orthorhombic YbMgGe (space group Pnma), neutral H_i, 24 atoms per supercell, pure elements as reference
functional: MS-PBEl
remark: doubtful: it includes the strain energy of another functional's geometry
E_form: 0.22 eV

tetragonal FePd3 (space group I4/mmm), neutral Pd_Fe, Fe-rich limit, 32-atom supercell
functional: DFT-r2SCAN
remark: doubtful: it includes the strain energy of another functional's geometry
E_form: 0.66 eV

tetragonal Y5SnSe4 (space group I4/m), (100)-oriented surface, 9.2 Å slab
functional: DFT-PBEsol
vacuum work function: 3.06 eV

Ta2MoAlN2 (space group P4/nmm), neutral Ta vacancy (site 1 of 2), 48-atom cell, from the pure elements
functional: DFT-r2SCAN
remark: doubtful
E_form: 2.59 eV

monoclinic ordered In0.875Ga0.125P0.875As0.125 (space group Pm), neutral v_In (site 5 of 7), 32 atoms per supercell, pure elements as reference
functional: DFT-r2SCAN
E_form: 4.39 eV

orthorhombic CuCrSnSe4 (space group Imma)
functional: DFT-r2SCAN
unit-cell parameter a: 7.540 Å
b-axis lattice constant: 7.667 Å
unit-cell edge length c: 10.71 Å
ρ_calc: 5.905 g cm⁻³
mean NN distance: 2.480 Å
average bond length from Cu to its 4 closest atoms: 2.422 Å
measured: CuCrSnSe4 (cubic, Fd-3m): density = 5.962 g/cm³ (X-ray density)

Ba2AgO6I (space group R-3), Se substituting for I, 1 in 4
functional: DFT-PBEsol
remark: doubtful
total spin moment ms of the cell: 0.257 Bohr magnetons
maximum local spin moment: 0.082 Bohr magnetons

monoclinic CuBSSe (space group Cc), Br_S, substitution level 1/10
functional: r2SCAN+rVV10
total spin moment ms of the cell: 1 Bohr magnetons
maximum local spin moment: 0.228 Bohr magnetons

tetragonal Sr2Cu6As5 (space group I4/mmm), neutral Sr_i, cell size N_atoms = 26
functional: OFR2
electronic density of states near the Fermi level (within about 0.4 eV): 0.232 states/eV per atom

trigonal CrWCN (space group P3m1)
functional: optB86b-vdW
calculated VBM–CBM gap: 0.00 eV

orthorhombic Al6P2As3Sb (space group Pmm2), neutral v_As (site 2 of 3), 24 atoms per supercell, pure elements as reference
functional: r2SCAN+D3(BJ)-ATM
E_form: 4.36 eV

tetragonal ErCoIn5 (space group P4/mmm)
functional: DFT-r2SCAN
spin polarization near the Fermi level: -46.81 %
maximum local spin moment: 2.723 Bohr magnetons

tetragonal ordered PbS0.25Te0.75 (space group P4/mmm)
functional: DFT-PBEsol
cell volume per atom: 31.7 Å3/atom

Si6C5Ge (space group C222), P substituting for C (site 3 of 3), 1 in 20
functional: AK13
calculated maximum gap around the Fermi energy: 0.531 eV
calculated electronic gap between occupied and empty levels: 0.000 eV

cubic TiMnCoGe (space group F-43m), (110)-oriented surface, 6.1 Å slab
functional: DFT-PBEsol
magnetization M: 0.47 μ_B/atom

Tl3GaS4 (space group I422)
functional: DFT-r2SCAN
remark: doubtful: the cell and its end members may not have kept one structure
mixing enthalpy with respect to I4/mcm TlS and I4/mcm GaS: 177.2 meV atom⁻¹

cubic DyNi4Cd (space group F-43m), La_Dy, substitution level 1/4
functional: DFT-r2SCAN
remark: not the ground state
electronic density of states near the Fermi level (within about 0.4 eV): 0.947 states/eV per atom
spin polarization near the Fermi level: -37.71 %
total spin moment ms of the cell: 17.56 Bohr magnetons
maximum local spin moment: 4.878 Bohr magnetons

tetragonal Zr2Sb (space group I4/mmm), neutral v_Sb, cell size N_atoms = 30
functional: DFT-r2SCAN
electronic density of states near the Fermi level (within about 0.4 eV): 0.722 states/eV per atom

trigonal Ba6NiCu (space group P-31c), (10-10)-oriented surface, 13.2 Å slab
functional: SG4
electronic density of states near the Fermi level (within about 0.2 eV): 0.951 states/eV per atom

W2NCl8 (space group P-1), F substituting for Cl (site 4 of 4), 1 in 24
functional: PET-MAD-S 1.6 (machine-learned potential)
remark: doubtful: it includes the strain energy of another functional's geometry
substitutional energy: -1.73 eV

orthorhombic CaPd3Si2 (space group Imm2), Ge_Si (site 2 of 2), substitution level 1/12
functional: HSE12
electronic density of states near the Fermi level (within about 0.4 eV): 0.266 states/eV per atom

monoclinic CuHgInTe3 (space group Cm)
functional: PET-OMat-S (machine-learned potential)
formation energy: -0.24 eV per atom

In2Al3P3Sb2 (space group R3m), (11-20) surface, 8.3 Å film
functional: DFT-r2SCAN
specific surface energy: 0.52 J m-2

Bi4As2S3 (space group P-3m1), neutral S vacancy (3-fold site), 36-atom cell
functional: CAM-B3LYP
remark: doubtful: the k-mesh, or the interpolation on it, may be too coarse
calculated maximum gap around the Fermi energy: 1.383 eV
calculated electronic gap between occupied and empty levels: 1.383 eV

monoclinic MgZr3Ni8 (space group Cm), neutral Mg_Zr (next to 1 Mg, 12 Ni and 3 Zr), cell size N_atoms = 36
functional: DFT (LDA)
electronic density of states near the Fermi level (within about 0.4 eV): 0.834 states/eV per atom

monoclinic GeSi2C3 (space group Cm), B_Si (3-fold site), substitution level 1/12
functional: vdW-DF3-opt2
remark: doubtful: it includes the strain energy of another functional's geometry
substitutional energy: 0.94 eV

sodalite-type tetracalcium trialuminate, Fe_Al, substitution level 1/12
functional: DFT-r2SCAN
total spin moment ms of the cell: 5 Bohr magnetons
maximum local spin moment: 3.862 Bohr magnetons

Ni2AuZn, (100) film, about 8 Å thick (on the ordered crystal's own axes), with Ag for the outermost Au
functional: DFT-HSE06
remark: doubtful: the cells may be in different spin or electronic states, so their differences needn't come from the stated change
electronic density of states near the Fermi level (within about 0.2 eV): 0.278 states/eV per atom

Sc4AuGa3 (space group P4/mmm), neutral Au-on-Ga antisite (site 1 of 2), 32-atom cell
functional: DFT-r2SCAN
average displacement of first-nearest-neighbor atoms away from the defect site: 0.016 Å
greatest distance moved by any host atom: 0.098 Å

orthorhombic Ti2CoNiSi2 (space group Pmc2_1), neutral v_Ni, cell size N_atoms = 24
functional: DFT-PBEsol
remark: doubtful: the average over energy may be far from the value at the Fermi level itself, and can even change the other way
electronic density of states near the Fermi level (within about 0.4 eV): 0.783 states/eV per atom

tetragonal Sc2Pt4AlSi3 (space group P-4m2), Ge_Si (8-fold site), substitution level 1/12
functional: DFT-HSE06
substitutional energy: 0.43 eV

monoclinic NaTaBr6 (space group C2/m), two-dimensional (2D) nanosheet, number of layers: 2
functional: PET-OMat-S+D3(BJ) (machine-learned potential)
energy of cleavage: 0.22 J m-2